Simulation summary

r2SCAN gives Y2ZnO4 (space group C2/m) a wavenumber shift per unit pressure of the highest-lying mode of 5.8 cm-1/GPa, a mode Grüneisen parameter of the highest-frequency phonon of 1.02, a minimum of −∂ln ωi/∂ln V over modes with ωi ≥ 50 cm-1 of -0.2 and a B of 123 GPa.

r2SCAN predicts that Mn3GaN (space group Pm-3m, no. 221) has a wavenumber shift per unit pressure of the highest-lying mode of 8.3 cm-1/GPa, a mode Grüneisen parameter of the highest-frequency phonon of 1.56, a minimum of −∂ln ωi/∂ln V over modes with ωi ≥ 50 cm-1 of 0.7 and a B of 108 GPa.

r2SCAN predicts that Rh2O3(II) has a wavenumber shift per unit pressure of the highest-lying mode of 3.8 cm-1/GPa, a mode Grüneisen parameter of the highest-frequency phonon of 1.52, a minimum of −∂ln ωi/∂ln V over modes with ωi ≥ 50 cm-1 of 0.62 and a B of 262 GPa.

r2SCAN predicts that rhombohedral Cr2Se3 has a wavenumber shift per unit pressure of the highest-lying mode of 4.7 cm-1/GPa, a mode Grüneisen parameter of the highest-frequency phonon of 1.00, a minimum of −∂ln ωi/∂ln V over modes with ωi ≥ 50 cm-1 of 0.1 and a B of 62 GPa.

r2SCAN gives Zr3GaO (space group Cmcm) a wavenumber shift per unit pressure of the highest-lying mode of 5.8 cm-1/GPa, a mode Grüneisen parameter of the highest-frequency phonon of 1.99, a minimum of −∂ln ωi/∂ln V over modes with ωi ≥ 50 cm-1 of 0.8 and a B of 152 GPa.

r2SCAN gives V2C (space group P-3m1, no. 164) a wavenumber shift per unit pressure of the highest-lying mode of 3.0 cm-1/GPa, a mode Grüneisen parameter of the highest-frequency phonon of 1.06, a minimum of −∂ln ωi/∂ln V over modes with ωi ≥ 50 cm-1 of 1.06 and a B of 238 GPa.

r2SCAN gives Ca6Cu2Sn7 (space group C2/m, no. 12) a wavenumber shift per unit pressure of the highest-lying mode of 6.0 cm-1/GPa, a mode Grüneisen parameter of the highest-frequency phonon of 1.47, a minimum of −∂ln ωi/∂ln V over modes with ωi ≥ 50 cm-1 of 1.1 and a B of 48 GPa.

r2SCAN predicts that ordered Mg0.25Zn0.75S (space group P-43m, no. 215) has a wavenumber shift per unit pressure of the highest-lying mode of 8.2 cm-1/GPa, a mode Grüneisen parameter of the highest-frequency phonon of 1.65, a minimum of −∂ln ωi/∂ln V over modes with ωi ≥ 50 cm-1 of -0.9 and a B of 73 GPa.

r2SCAN predicts that stannite Cu2CdSnSe4 (space group I-42m) has a wavenumber shift per unit pressure of the highest-lying mode of 5.4 cm-1/GPa, a mode Grüneisen parameter of the highest-frequency phonon of 1.43, a minimum of −∂ln ωi/∂ln V over modes with ωi ≥ 50 cm-1 of -0.4 and a B of 61 GPa.

r2SCAN gives CrB-type VB (space group Cmcm) a wavenumber shift per unit pressure of the highest-lying mode of 3.9 cm-1/GPa, a mode Grüneisen parameter of the highest-frequency phonon of 1.42, a minimum of −∂ln ωi/∂ln V over modes with ωi ≥ 50 cm-1 of 1.24 and a B of 286 GPa.

r2SCAN+rVV10 gives WSeS (space group P-6m2, no. 187) a wavenumber shift per unit pressure of the highest-lying mode of 2.8 cm-1/GPa, a mode Grüneisen parameter of the highest-frequency phonon of 0.26, a minimum of −∂ln ωi/∂ln V over modes with ωi ≥ 50 cm-1 of 0.17 and a B of 41 GPa.

r2SCAN predicts that NiAs-type PtSn (space group P6_3/mmc, no. 194) has a wavenumber shift per unit pressure of the highest-lying mode of 2.8 cm-1/GPa, a mode Grüneisen parameter of the highest-frequency phonon of 2.15, a minimum of −∂ln ωi/∂ln V over modes with ωi ≥ 50 cm-1 of 2.1 and a B of 144 GPa.